DFT results

## alpha-quartz SiO2 (P3221), As on Si's site next to interstitial H, charge +1, spin 1/2, about C1 symmetry, nucleus: O with 1 Si at 1.65 Å and 1 As at 1.72 Å, 1.72 Å from the atom with the most spin
HSE06 results
remark: this charge is never the stable one
isotropic ¹⁷O hyperfine coupling a: -46.6 MHz
axial ¹⁷O hyperfine coupling b (A∥ = a + 2b): -7.92 MHz
quadrupole coupling eQVzz/h of ¹⁷O: -8.35 MHz
field-gradient asymmetry η: 0.25
net spin on the atom (in its Voronoi cell): 0.041 electrons
net s spin on the atom (in its PAW sphere): 0.005 electrons

## IGZO (P2/m), point defect Va_Ga, Ga and Zn ordered in rows, charge -2, spin 1/2, about Cs symmetry, nucleus: Zn with 4 O at 1.95 to 2.01 Å, 1.97 Å from the atom with the most spin, mean of 2 alike
PBEsol on HSE06 geometries results
remark: this charge is never the stable one; a lower, rearranged state exists; the state is in doubt; the isotropic part lacks core polarization
isotropic ⁶⁷Zn hyperfine coupling a: -15.3 MHz
axial ⁶⁷Zn hyperfine coupling b (A∥ = a + 2b): -2.10 MHz

## a vacancy of N at the 180° domain wall on (21-30) in wurtzite AlN, an IDB* with a kink every 2½ cells, whose step moves those kinks, at +4% biaxial strain across the polar axis, charge +1, one defect per 83 Å² of wall
LDA on r²SCAN+rVV10 geometries results
remark: not checked against measurements; uncorrected for its images' field, which can attract the wall
barrier for the wall to step through the defect (easier direction): 0.313 eV
barrier for the wall to step through the defect (harder direction): 0.315 eV
highest overall climb for the wall to pass the defect (easier direction): 0.747 eV
highest overall climb for the wall to pass the defect (harder direction): 0.761 eV

## free pair of neutral cesium and lanthanum atoms, lowest electronic state found, spin-unrestricted
scalar-relativistic r²SCAN results
expectation value of S² (1.4 Å apart): 6.02
expectation value of S² (1.5 Å apart): 12.01
expectation value of S² (1.6 Å apart): 1.01
expectation value of S² (1.8 Å apart): 1.01
expectation value of S² (2 Å apart): 2.30
expectation value of S² (2.2 Å apart): 2.48

## amorphous In-Ga-Zn-O (In:Ga:Zn = 1:4:1), Ga atom (bonded to 4 O; 3.63 Å from the defect) at an O vacancy (charge 0; the missing O was bonded to 1 In and 2 Ga; nearest metals Ga at 1.3 Å, Ga at 1.6 Å, In at 2.2 Å, In at 3.4 Å and Ga at 3.4 Å)
r²SCAN results
remark: such values missed their lab check; a learned potential made the glass
quadrupole coupling C_Q of ⁷¹Ga: 13.4 MHz
field-gradient asymmetry η: 0.57

## Cu3Au-type ZrIr₃
r²SCAN results
lattice constant a: 3.9556 Å
experimental value: a = 3.943 Å (Cu3Au type)

## the gas-phase dissociation AsCl2(OtBu) → AsCl2 + OtBu
B2GP-PLYP-D3(BJ)//ωB97X-D3(BJ) results
remark: not checked against measurements
bond dissociation energy at 0 K: 3.22 eV

## monoclinic hafnium dioxide (P2₁/c), Hᵢ-C_O pair, charge 0, spin 1/2, on the O site with 3 Hf at a mean 2.08 Å, about C1 symmetry, nucleus: O with 4 Hf at 2.15 to 2.26 Å, 2.86 Å from the atom with the most spin
HSE06 results
remark: this charge is never the stable one
isotropic ¹⁷O hyperfine coupling a: -13.7 MHz
axial ¹⁷O hyperfine coupling b (A∥ = a + 2b): -4.54 MHz
quadrupole coupling eQVzz/h of ¹⁷O: -0.66 MHz
field-gradient asymmetry η: 0.72
net spin on the atom (in its Voronoi cell): 0.032 electrons
net s spin on the atom (in its PAW sphere): 0.002 electrons

## Si(100)-(2×1) with the dangling bond of every dimer atom saturated by one H, S atom (in F4S, which has no bond to the surface; bonded to 4 F) of reacted SF6 (split into F4S (with no bond to the surface) and 2 × F (on Si)), coverage 0.85 per nm²
r²SCAN on r²SCAN+rVV10 geometries results
remark: other products may be lower; less sure, as electrons probably drifted into a level that the hole pulls down; a charge-transfer final state, so the main line may lie higher
Bader charge of S (with the core hole, counting its charge): 2.04 e
adsorbate's gain of Bader electrons with the core hole (which overstates the charge transfer): 0.60

## scission of surface-bound Ti(NH)F into surface-bound TiF and NH on the N/Ti termination of TiN(100)
harmonic transition-state theory on rev-vdW-DF2 results
remark: this method missed its lab check on barriers
log10 of the forward rate constant in s⁻¹ (200 °C): -16.7
log10 of the forward rate constant in s⁻¹ (300 °C): -11.5
log10 of the forward rate constant in s⁻¹ (400 °C): -7.9
log10 of the backward rate constant in s⁻¹ (300 °C, per site at unit coverages): 8.8

## interstitial hydrogen in amorphous indium gallium oxide (In:Ga = 3:1), mean over samples, Fermi level at the conduction band minimum, against ½H2
DD-PBE0 results
remark: a learned potential made the glass; not checked against measurements
formation energy at the most stable site (charge +1): -1.03 eV
formation energy at the most stable site (charge -1, counting only the hydride at -1): 0.70 eV

## fluorinated α-Al2O3(0001), with 15.3 F per nm², reaction Al* + F* + Hacac(g) → Al(acac)* + HF(g) at a top Al atom (originally bonded to 3 O and 3 F), 1.37 nm² cell
HSE06-D3(BJ)//r²SCAN+rVV10 results
remark: not checked against measurements
reaction energy of the ligand's uptake: 1.41 eV

## C₂H₅(a) → CH₃(a) + CH₂(a) on the ruthenium (0001) surface
harmonic transition-state theory on optB88-vdW//rev-vdW-DF2 results
remark: the same calculation in rev-vdW-DF2 missed its lab check on barriers
log10 of the forward rate constant in s⁻¹ (200 °C): 3.8
log10 of the forward rate constant in s⁻¹ (300 °C): 5.5
log10 of the forward rate constant in s⁻¹ (400 °C): 6.7
log10 of the backward rate constant in s⁻¹ (300 °C, per site at unit coverages): 2.2

## amorphous In-Ga-Zn-O (In:Ga:Zn = 5:1:3), O atom (bonded to 4 In; 3.50 Å from the defect) at an O vacancy (charge +2; the missing O was bonded to 4 In; nearest metals In at 2.1 Å, In at 2.4 Å, In at 2.5 Å, In at 2.6 Å and Zn at 3.7 Å)
r²SCAN results
remark: not checked against measurements; a learned potential made the glass; without the cell's charged background, about 0.2 eV higher per unit of positive charge; with the core hole its sign may differ
initial-state O 1s binding-energy shift (relative to its element's mean in the defect-free film): 0.09 eV
initial-state O 1s binding-energy shift (relative to the same atom without the defect): 0.04 eV

## tungsten pentachloride (C2/m)
optB88-vdW//rev-vdW-DF2 results
remark: not checked against measurements; open d shells are described poorly without a U
energy of formation: -1.09 eV per atom
experimental value: formation enthalpy -513 kJ/mol (NbCl5 type)

## ordered ZrSb₀.₅P₀.₅ (P6₃/mmc), r2SCAN structure
PBEsol results
product ρλ of resistivity and mean free path (constant mean free path, along a): 36.3 ×10⁻¹⁶ Ω m²
product ρλ of resistivity and mean free path (constant mean free path, along c): 46.8 ×10⁻¹⁶ Ω m²
product ρλ of resistivity and mean free path (constant mean free path, from the conductivity's mean over directions): 39.2 ×10⁻¹⁶ Ω m²